Computed values

We ran DFT-LDA on AlN (wurtzite), Be content 8.33% and Zr content 8.33% of cation sites (stress-free, one quasi-random Al40Be4Zr4N48 cell) (remark: the same calculation in r2SCAN+rVV10 missed its lab check) and found that its thickness-extensional coupling factor squared, k_t² is 12.2 %. When wz-Al₀.₇₅Sc₀.₂₅N with a cation-site Ga concentration of 8.33% ((0001) film at -3% biaxial strain, one quasi-random Al32Sc12Ga4N48 cell) is calculated with r2SCAN meta-GGA (remark: the same calculation in r2SCAN+rVV10 missed its lab check), the thickness-extensional coupling factor squared, k_t² is 4.5 %. When wurtzite Al₀.₆₇Sc₀.₃₃N with substitutional Hf (4.17% of cations) and substitutional C (4.17% of anions) (stress-free, one quasi-random Al30Sc16Hf2C2N46 cell) is calculated with r²SCAN+rVV10 (remark: this method missed its lab check), the thickness-extensional coupling factor squared, k_t² is 24.3 %. We ran r²SCAN+rVV10 on wz-AlN with a cation-site La concentration of 16.7% ((0001) film at 0% biaxial strain, one quasi-random Al40La8N48 cell) (remark: this method missed its lab check) and found that its thickness-extensional coupling factor squared, k_t² is 3.7 %. We ran HSE06 hybrid DFT on GaN (wurtzite), Ca content 12.5% and Sn content 12.5% of cation sites (stress-free, one quasi-random Ga36Ca6Sn6N48 cell) (remark: not checked against measurements) and found that its thickness-extensional coupling factor squared, k_t² is 3.4 %. When wurtzite GaN with Ca on 4.17% of the cation sites and Zr on 4.17% of the cation sites (stress-free, one quasi-random Ga44Ca2Zr2N48 cell) is calculated with r²SCAN+rVV10 (remark: not checked against measurements), the thickness-extensional coupling factor squared, k_t² is 2.9 %. We ran HSE06 hybrid DFT on GaN (wurtzite), Be content 25% and Sn content 25% of cation sites (stress-free, one quasi-random Ga24Be12Sn12N48 cell) (remark: not checked against measurements) and found that its thickness-extensional coupling factor squared, k_t² is 3.0 %. When wurtzite Ga0.75Sc0.25N with Al on 33.3% of the cation sites (stress-free, one quasi-random Ga20Al16Sc12N48 cell) is calculated with r2SCAN meta-GGA (remark: not checked against measurements), the thickness-extensional coupling factor squared, k_t² is 9.6 %. We ran DFT-LDA on AlN (wurtzite), Ca content 8.33% and Hf content 8.33% of cation sites ((0001) film at -3% biaxial strain, one quasi-random Al40Ca4Hf4N48 cell) (remark: the same calculation in r2SCAN+rVV10 missed its lab check) and found that its thickness-extensional coupling factor squared, k_t² is 4.0 %. We ran r2SCAN meta-GGA on wurtzite GaN with Sc on 16.7% of the cation sites, with the dopants confined to every second basal plane (stress-free, Ga40Sc8N48 cell) (remark: not checked against measurements) and found that its thickness-extensional coupling factor squared, k_t² is 3.0 %. When wz-Al₀.₇₅Sc₀.₂₅N with a cation-site Ga concentration of 16.7% ((0001) film at +2% biaxial strain, one quasi-random Al28Sc12Ga8N48 cell) is calculated with DFT-LDA (remark: the same calculation in r2SCAN+rVV10 missed its lab check), the thickness-extensional coupling factor squared, k_t² is 25.2 %. When wurtzite GaN with In on 33.3% of the cation sites ((0001) film at -1% biaxial strain, one quasi-random Ga32In16N48 cell) is calculated with DFT (PBEsol) (remark: not checked against measurements), the thickness-extensional coupling factor squared, k_t² is 1.7 %. We ran r²SCAN+rVV10 on wurtzite AlN with Cr on 4.17% of the cation sites (stress-free, one quasi-random Al46Cr2N48 cell) (remark: this method missed its lab check) and found that its thickness-extensional coupling factor squared, k_t² is 8.1 %. We ran DFT (PBEsol) on AlN (wurtzite), In content 8.33% and Lu content 8.33% of cation sites (stress-free, one quasi-random Al40In4Lu4N48 cell) (remark: the same calculation in r2SCAN+rVV10 missed its lab check) and found that its thickness-extensional coupling factor squared, k_t² is 8.1 %. When wurtzite GaN with Ca on 16.7% of the cation sites and Ti on 16.7% of the cation sites ((0001) film at +2% biaxial strain, one quasi-random Ga32Ca8Ti8N48 cell) is calculated with r²SCAN+rVV10 (remark: not checked against measurements), the thickness-extensional coupling factor squared, k_t² is 7.8 %. We ran DFT-LDA on GaN (wurtzite), Li content 12.5% and Ti content 25% of cation sites (stress-free, one quasi-random Ga30Ti12Li6N48 cell) (remark: not checked against measurements; functionals disagree widely) and found that its thickness-extensional coupling factor squared, k_t² is 6.5 %. We ran DFT-LDA on wurtzite AlN with Sc on 37.5% of the cation sites (stress-free, one quasi-random Al30Sc18N48 cell) (remark: the same calculation in r2SCAN+rVV10 missed its lab check) and found that its thickness-extensional coupling factor squared, k_t² is 30.3 %. We ran r2SCAN meta-GGA on wurtzite AlN with Mg on 12.5% of the cation sites and Zr on 12.5% of the cation sites, with the dopants confined to every second basal plane (stress-free, Al36Mg6Zr6N48 cell) (remark: the same calculation in r2SCAN+rVV10 missed its lab check) and found that its thickness-extensional coupling factor squared, k_t² is 9.6 %. We ran DFT (PBEsol) on wz-ZnO with a cation-site Mg concentration of 50% ((0001) film at +1% biaxial strain, one quasi-random Zn24Mg24O48 cell) (remark: not checked against measurements) and found that its thickness-extensional coupling factor squared, k_t² is 19.8 %. We ran DFT (PBEsol) on wz-Al₀.₆₇Sc₀.₃₃N with a cation-site La concentration of 8.33% ((0001) film at 0% biaxial strain, one quasi-random Al28Sc16La4N48 cell) (remark: the same calculation in r2SCAN+rVV10 missed its lab check) and found that its thickness-extensional coupling factor squared, k_t² is 18.9 %. When wurtzite AlN with Sc on 25% of the cation sites ((0001) film at -1% biaxial strain, one quasi-random Al36Sc12N48 cell) is calculated with DFT-LDA (remark: the same calculation in r2SCAN+rVV10 missed its lab check), the thickness-extensional coupling factor squared, k_t² is 14.5 %. We ran r2SCAN meta-GGA on wurtzite Al₀.₆₇Sc₀.₃₃N with substitutional Ca (8.33% of cations) and substitutional O (8.33% of anions) (stress-free, one quasi-random Al28Sc16Ca4N44O4 cell) (remark: the same calculation in r2SCAN+rVV10 missed its lab check) and found that its thickness-extensional coupling factor squared, k_t² is 18.9 %. When wurtzite AlN with substitutional Be (8.33% of cations) and substitutional O (8.33% of anions) (stress-free, one quasi-random Al44Be4N44O4 cell) is calculated with HSE06 hybrid DFT (remark: the same calculation in r2SCAN+rVV10 missed its lab check), the thickness-extensional coupling factor squared, k_t² is 8.0 %. When wurtzite AlN with Hf on 6.25% of the cation sites and compensating vacancies on 2.08% of the cation sites ((0001) film at 0% biaxial strain, one quasi-random Al44Hf3N48 cell) is calculated with r²SCAN+rVV10 (remark: this method missed its lab check), the thickness-extensional coupling factor squared, k_t² is 9.1 %.